KNa2AuO2 (space group Pnnm) by r²SCAN (remark: without LO-TO splitting) -> top optical phonon 612 cm⁻¹
InBrCl2 (space group P1) by HSE06+D3 -> density 3.749 g/cm³, mean distance to the nearest neighbour 2.566 Å, lattice constant a 6.539 Å, lattice constant b 6.664 Å, lattice constant c 6.548 Å, mean distance from Cl to its 2 nearest neighbours 2.542 Å
H2InBr5 (space group P1), using the H2GaBr5 cell parameters by HSE06+D3(BJ) (remark: without LO-TO splitting) -> top optical phonon 2440 cm⁻¹
Ba3In2O6 (space group I4/mmm), uniaxial [110] strain of -1% by PBEsol -> energy relative to the unstrained cell 0.849 meV/atom, uniaxial stress, positive in tension -1.599 GPa
spinel magnesium orthosilicate by r²SCAN -> mean lattice thermal conductivity at 300 K 35.81 W/(m K), mean lattice thermal conductivity at 300 K with a single isotope of each element 37.06 W/(m K) [lab value: Mg2SiO4 (forsterite, Pnma): thermal conductivity 3.3 W/(m K) (ceramic)]
delafossite LaCuO2 (space group R-3m), -2.4% biaxial strain in the (0001) plane by HSE06 -> lowest optical phonon at the zone centre (negative if imaginary) 118.4 cm⁻¹
AuGeAs2 (space group C2/m), biaxial ε∥ = +1.5%, (010) plane by PET-OMat-S (machine-learned potential) (remark: without LO-TO splitting) -> top optical phonon 234 cm⁻¹
MgGa5 (space group P-62m) by HSE06 (remark: without LO-TO splitting) -> top optical phonon 200 cm⁻¹
Tl2InH3F6 (space group C2/m) by r²SCAN -> energy of formation -1.75 eV per atom
CaY2SbN (space group P4/mmm) by HSE06 (remark: doubtful: it includes the strain energy of another functional's geometry) -> energy of formation -1.10 eV per atom
TaW4 (space group I4/m) by PBEsol (remark: without LO-TO splitting) -> top optical phonon 215 cm⁻¹
Pt10PbGe (space group P-1) by PBEsol -> volume 15.8 Å³ per atom
Ti2MoAu (space group Fm-3m) by r²SCAN -> volume 16.0 Å³ per atom
LaYCo2 (space group Amm2) by PBEsol -> density of states within about 0.4 eV of the Fermi level 0.767 states/eV per atom, spin polarisation near the Fermi level -7.28 %, highest zone-centre vibration of the computed cell 291.1 cm⁻¹, largest spin moment on one atom 0.709 μB, energy of mixing from LaCo and YCo in the P63/mmc structure 17.20 meV/atom
BaLi2Se2 (space group I4/mmm) by HSE06 -> density 4.481 g/cm³, mean distance to the nearest neighbour 2.738 Å, lattice constant a 4.122 Å, lattice constant c 13.48 Å, mean distance from the Li site to its 4 nearest neighbours 2.559 Å
MoCu (space group P63/mmc) by r2SCAN+SOC -> volume 15.1 Å³ per atom
Al2BiSbO8 (space group Cmmm) by PBE0-1/3 -> theoretical smallest direct gap 3.628 eV
indium sulfide (In2S3) (space group R-3c), biaxial ε∥ = -2%, (11-20) plane by HSE06 -> theoretical band gap 1.58 eV [lab value: unstrained In2S3 (I41/amd): band gap 1.96 eV]
silicon ditelluride (SiTe2) (space group I-42d) by GW (G0W0 from HSE06) -> theoretical band gap 2.14 eV
TiAgCu4 (space group F-43m), shear strain of +1.5% between the [001] and [110] directions by r²SCAN -> density of states within about 0.2 eV of the Fermi level 0.654 states/eV per atom, energy relative to the unstrained cell 0.761 meV/atom, shear stress 1.195 GPa
Ag2TlPO4 (space group I-42m), using the Na2TlPO4 cell parameters by PBEsol -> lowest optical phonon at the zone centre (negative if imaginary) -25.46 cm⁻¹
Rb2CaClI3 (space group Immm) by HSE06 -> theoretical band gap 4.89 eV
BTe (space group R-3m) by r2SCAN+D3(BJ) (remark: doubtful: two programs disagree under rVV10) -> lattice thermal conductivity along the c axis at 300 K 2.756 W/(m K)
In4S4TeSe (space group Imm2) by PBEsol (remark: doubtful) -> hole mass (harmonic mean over directions) 3.006 m_e